Simulation summary

Task: estimate the r2SCAN+U+rVV10 result for RbSrTiCl6 (#9).
Answer: nearest neighbours (Ti–Cl) 2.41 Å, nearest neighbours (Sr–Cl) 2.95 Å and nearest neighbours (Rb–Cl) 3.15 Å